First-principles data

| Formula | System | Method | Remark | Substitution energy E_sub [eV] |
|---|---|---|---|---|
| scheelite HfGeO₄ | La substituting for Hf (LaHf), substitution level 1/4 | hybrid DFT (HSE06) | doubtful: it includes the strain energy of another functional's geometry | 4.26 |